GAM run on BaZnSn in P63/mmc finished: density of states within about 0.2 eV of the Fermi level = 0.417 states/eV per atom
rev-vdW-DF2 run on 3R-WSe2 finished: elastic constant C44 = 15.68 GPa, Poisson's ratio (Hill average) = 0.212
PBEsol+SOC run on NbCo in P6_3/mmc, #194, (10-10) surface, t_film = 4.3 Å finished: net magnetic moment = 0.5 μB per atom
DFT-r2SCAN run on Sc4CoSb in C2/c, #15 finished: lattice constant a = 8.274 Å, lattice constant b = 12.38 Å, lattice constant c = 5.578 Å, density = 4.578 g/cm³, mean distance to the nearest neighbour = 2.675 Å, β of the conventional cell = 113.7 °
DFT-HSE06 run on pyrochlore In2Si2O7, Pb dopant on an In site, 1/8 substitution (remark: doubtful: it includes the strain energy of another functional's geometry) finished: substitution energy = 3.4 eV
HSE12s run on HfPtGe in P31m, neutral H interstitial, 27-atom cell finished: density of states within about 0.4 eV of the Fermi level = 0.235 states/eV per atom
DFT-HSE06 run on Sr4Hf3ZrO12 in P-1, N substituting for O (site 6 of 6), 1 in 24 finished: lattice constant a = 5.765 Å, lattice constant b = 5.803 Å, lattice constant c = 8.228 Å, mean distance from the doped site to its 2 nearest neighbours = 2.156 Å, change in volume per atom = 0.587 %
DFT-r2SCAN run on ordered Ga0.375Al0.625P in Amm2, #38, Si dopant on a P site (site 5 of 6), 1/16 substitution (remark: doubtful) finished: net spin moment of the cell = 0.333 μB, largest spin moment on one atom = 0.077 μB